Simulation summary

1. 4H-CSi, B_Si-Sc_Si, polytype 4H, defect charge 0, local symmetry C1: HSE06 at r2SCAN's lattice interatomic distance d_B–C from the defect B, averaged over 2 adjacent C atoms 1.648 Å